First-principles data

According to r2SCAN, Mg4HfPd5 (space group P4/mmm, tetragonal) has a ΔHf of -0.7 eV/atom.
According to r2SCAN, Sc5Mg2Rh2Pt (space group P4/mbm, tetragonal) has a volume per atom of 20 Å³/atom.
At the r2SCAN level, Fe3Pt4Cu2 (space group C2/m, monoclinic) shows a Fe 3d electron count per atom (filled states) of 6.5, a mean energy of the filled iron 3d states measured from the Fermi level of -3.57 eV, a Pt 5d electron count per atom (filled states) of 9.1, a mean energy of the filled platinum 5d states measured from the Fermi level of -3.75 eV, a Cu 3d electron count per atom (filled states) of 9.7 and a mean energy of the filled copper 3d states measured from the Fermi level of -2.79 eV.
At the r2SCAN level, Ta2Nb5Sn (space group I4/mmm, tetragonal) shows an average Bader volume of Ta of 18.5 Å3, an average Bader volume of Nb of 17.6 Å3 and an average Bader volume of Sn of 22.9 Å3.
At the r²SCAN+U+rVV10 level, RbMn(O2)Cl3 (space group Pcca, orthorhombic) shows a calculated VBM–CBM gap of 0.9 eV.
According to r2SCAN, Rh2B (space group Fdd2, orthorhombic) has a Rh 4d electron count per atom (filled states) of 8.1, a mean energy of the filled rhodium 4d states measured from the Fermi level of -2.96 eV, a B 2p electron count per atom (filled states) of 2.4 and a mean energy of the filled boron 2p states measured from the Fermi level of -4.50 eV.
According to r2SCAN, BaPr2FeS5 (space group I4/mcm, tetragonal) has a volume per atom of 24 Å³/atom.
According to r2SCAN, Y5CoGa2 (space group Pbam) has a volume per atom of 25 Å³/atom.